At the r2SCAN + spin-orbit coupling level, electrons in Ba3TiS5 (I4/mcm) shows an absolute Seebeck coefficient S(T = 900 K) at doping level N = 1e+18 cm⁻³ of -739 μV/K, an absolute Seebeck coefficient S(T = 900 K) at doping level N = 1e+19 cm⁻³ of -541 μV/K, an absolute Seebeck coefficient S(T = 900 K) at doping level N = 1e+20 cm⁻³ of -342 μV/K and an absolute Seebeck coefficient S(T = 900 K) at doping level N = 1e+21 cm⁻³ of -141 μV/K.
At the r2SCAN + spin-orbit coupling level, electrons in beta-GaS (P63/mmc) shows an absolute Seebeck coefficient S(T = 900 K) at doping level N = 1e+18 cm⁻³ of -698 μV/K, an absolute Seebeck coefficient S(T = 900 K) at doping level N = 1e+19 cm⁻³ of -500 μV/K, an absolute Seebeck coefficient S(T = 900 K) at doping level N = 1e+20 cm⁻³ of -304 μV/K and an absolute Seebeck coefficient S(T = 900 K) at doping level N = 1e+21 cm⁻³ of -133 μV/K.
According to r2SCAN + spin-orbit coupling, electrons in RbIn3Cr2O8(OH)6 (R-3m) (remark: The electrons are so heavy that they may hop rather than move in bands, which the calculation assumes) has an absolute Seebeck coefficient S(T = 900 K) at doping level N = 1e+18 cm⁻³ of -839 μV/K, an absolute Seebeck coefficient S(T = 900 K) at doping level N = 1e+19 cm⁻³ of -641 μV/K, an absolute Seebeck coefficient S(T = 900 K) at doping level N = 1e+20 cm⁻³ of -442 μV/K and an absolute Seebeck coefficient S(T = 900 K) at doping level N = 1e+21 cm⁻³ of -242 μV/K.
At the r2SCAN + spin-orbit coupling level, mobile electrons in molybdenum dinitride (No. 194) (remark: The undoped crystal's own electrons and holes change the coefficient by 10 μV/K or more up to 10¹⁸ per cm³ at 900 K, and the second set's often at heavier doping and lower temperature too. Those values hang on the gap, and on giving electrons and holes the same relaxation time. r2SCAN usually makes a gap too narrow. HSE06 gives these bands a gap of 1.50 eV) shows an absolute Seebeck coefficient S(T = 900 K) at doping level N = 1e+18 cm⁻³ of -680 μV/K, an absolute Seebeck coefficient S(T = 900 K) at doping level N = 1e+19 cm⁻³ of -629 μV/K, an absolute Seebeck coefficient S(T = 900 K) at doping level N = 1e+20 cm⁻³ of -433 μV/K and an absolute Seebeck coefficient S(T = 900 K) at doping level N = 1e+21 cm⁻³ of -240 μV/K.
According to HSE06 + spin-orbit coupling, holes in HgZnTe2 (I-42d) has an absolute Seebeck coefficient S(T = 900 K) at doping level N = 1e+18 cm⁻³ of 540 μV/K, an absolute Seebeck coefficient S(T = 900 K) at doping level N = 1e+19 cm⁻³ of 395 μV/K, an absolute Seebeck coefficient S(T = 900 K) at doping level N = 1e+20 cm⁻³ of 208 μV/K and an absolute Seebeck coefficient S(T = 900 K) at doping level N = 1e+21 cm⁻³ of 78 μV/K.
At the HSE06 + spin-orbit coupling level, holes in Zr3Al4C6 (R-3m) shows an absolute Seebeck coefficient S(T = 900 K) at doping level N = 1e+18 cm⁻³ of -1 μV/K, an absolute Seebeck coefficient S(T = 900 K) at doping level N = 1e+19 cm⁻³ of -1 μV/K, an absolute Seebeck coefficient S(T = 900 K) at doping level N = 1e+20 cm⁻³ of -1 μV/K and an absolute Seebeck coefficient S(T = 900 K) at doping level N = 1e+21 cm⁻³ of 2 μV/K.
According to HSE06 + spin-orbit coupling, mobile electrons in MgGa2SiAs4 (No. 121) has an absolute Seebeck coefficient S(T = 900 K) at doping level N = 1e+18 cm⁻³ of -509 μV/K, an absolute Seebeck coefficient S(T = 900 K) at doping level N = 1e+19 cm⁻³ of -316 μV/K and an absolute Seebeck coefficient S(T = 900 K) at doping level N = 1e+20 cm⁻³ of -154 μV/K.
At the r2SCAN + spin-orbit coupling level, mobile electrons in AgTeSe3 (No. 12) (remark: The undoped crystal's own electrons and holes change the coefficient by 10 μV/K or more up to 10²⁰ per cm³ at 300 K, up to 10²⁰ at 600 K and up to 10²⁰ at 900 K, and the second set's often at heavier doping and lower temperature too. Those values hang on the overlap, and on giving electrons and holes the same relaxation time. r2SCAN can close a real gap. HSE06 gives these bands a gap of 0.16 eV) shows an absolute Seebeck coefficient S(T = 900 K) at doping level N = 1e+18 cm⁻³ of -39 μV/K, an absolute Seebeck coefficient S(T = 900 K) at doping level N = 1e+19 cm⁻³ of -41 μV/K, an absolute Seebeck coefficient S(T = 900 K) at doping level N = 1e+20 cm⁻³ of -58 μV/K and an absolute Seebeck coefficient S(T = 900 K) at doping level N = 1e+21 cm⁻³ of -58 μV/K.
At the r2SCAN + spin-orbit coupling level, p-type transport in gallium(II) telluride (No. 166) (remark: The undoped crystal's own electrons and holes change the coefficient by 10 μV/K or more up to 10¹⁸ per cm³ at 600 K and up to 10¹⁹ at 900 K, and the second set's often at heavier doping and lower temperature too. Those values, of which some even have their sign reversed, hang on the gap, and on giving electrons and holes the same relaxation time. r2SCAN usually makes a gap too narrow. HSE06 gives these bands a gap of 0.70 eV) shows an absolute Seebeck coefficient S(T = 900 K) at doping level N = 1e+18 cm⁻³ of -23 μV/K, an absolute Seebeck coefficient S(T = 900 K) at doping level N = 1e+19 cm⁻³ of 192 μV/K and an absolute Seebeck coefficient S(T = 900 K) at doping level N = 1e+20 cm⁻³ of 138 μV/K.
At the HSE06 + spin-orbit coupling level, p-type transport in BaAu2GeSe2S2 (No. 5) shows an absolute Seebeck coefficient S(T = 900 K) at doping level N = 1e+18 cm⁻³ of 554 μV/K, an absolute Seebeck coefficient S(T = 900 K) at doping level N = 1e+19 cm⁻³ of 357 μV/K and an absolute Seebeck coefficient S(T = 900 K) at doping level N = 1e+20 cm⁻³ of 172 μV/K.
At the HSE06 + spin-orbit coupling level, mobile electrons in Sr4Zr3O10 (No. 139) shows an absolute Seebeck coefficient S(T = 900 K) at doping level N = 1e+18 cm⁻³ of -603 μV/K, an absolute Seebeck coefficient S(T = 900 K) at doping level N = 1e+19 cm⁻³ of -405 μV/K, an absolute Seebeck coefficient S(T = 900 K) at doping level N = 1e+20 cm⁻³ of -214 μV/K and an absolute Seebeck coefficient S(T = 900 K) at doping level N = 1e+21 cm⁻³ of -90 μV/K.
At the r2SCAN + spin-orbit coupling level, mobile electrons in layered antiperovskite Li7O2Br3 (No. 139) shows an absolute Seebeck coefficient S(T = 900 K) at doping level N = 1e+18 cm⁻³ of -575 μV/K, an absolute Seebeck coefficient S(T = 900 K) at doping level N = 1e+19 cm⁻³ of -380 μV/K, an absolute Seebeck coefficient S(T = 900 K) at doping level N = 1e+20 cm⁻³ of -210 μV/K and an absolute Seebeck coefficient S(T = 900 K) at doping level N = 1e+21 cm⁻³ of -117 μV/K.
According to HSE06 + spin-orbit coupling, electrons in KAuF6 (R-3m) has an absolute Seebeck coefficient S(T = 900 K) at doping level N = 1e+18 cm⁻³ of -873 μV/K, an absolute Seebeck coefficient S(T = 900 K) at doping level N = 1e+19 cm⁻³ of -674 μV/K, an absolute Seebeck coefficient S(T = 900 K) at doping level N = 1e+20 cm⁻³ of -476 μV/K and an absolute Seebeck coefficient S(T = 900 K) at doping level N = 1e+21 cm⁻³ of -276 μV/K.
At the r2SCAN + spin-orbit coupling level, mobile electrons in BaSrO2 (No. 123) shows an absolute Seebeck coefficient S(T = 900 K) at doping level N = 1e+18 cm⁻³ of -659 μV/K, an absolute Seebeck coefficient S(T = 900 K) at doping level N = 1e+19 cm⁻³ of -461 μV/K, an absolute Seebeck coefficient S(T = 900 K) at doping level N = 1e+20 cm⁻³ of -267 μV/K and an absolute Seebeck coefficient S(T = 900 K) at doping level N = 1e+21 cm⁻³ of -101 μV/K.
According to HSE06 + spin-orbit coupling, p-type transport in minyulite (KAl2(PO4)2F·4H2O) (remark: The holes are so heavy that they may hop rather than move in bands, which the calculation assumes) has an absolute Seebeck coefficient S(T = 900 K) at doping level N = 1e+18 cm⁻³ of 850 μV/K, an absolute Seebeck coefficient S(T = 900 K) at doping level N = 1e+19 cm⁻³ of 652 μV/K, an absolute Seebeck coefficient S(T = 900 K) at doping level N = 1e+20 cm⁻³ of 453 μV/K and an absolute Seebeck coefficient S(T = 900 K) at doping level N = 1e+21 cm⁻³ of 252 μV/K.
At the HSE06 + spin-orbit coupling level, holes in Mg3Te2Se (Cc) shows an absolute Seebeck coefficient S(T = 900 K) at doping level N = 1e+18 cm⁻³ of 718 μV/K, an absolute Seebeck coefficient S(T = 900 K) at doping level N = 1e+19 cm⁻³ of 520 μV/K, an absolute Seebeck coefficient S(T = 900 K) at doping level N = 1e+20 cm⁻³ of 324 μV/K and an absolute Seebeck coefficient S(T = 900 K) at doping level N = 1e+21 cm⁻³ of 138 μV/K.